{"compound": "Ti at the fcc Cu Σ13(320)[001] STGB", "system": "1.45 solute atoms per nm²", "method": "RPBE", "remark": "the same calculation in r2SCAN missed its lab check", "segregation energy at the most favorable segregation site, referenced to the lowest-energy bulk Cu site (negative means segregation is favorable) [eV]": -0.45}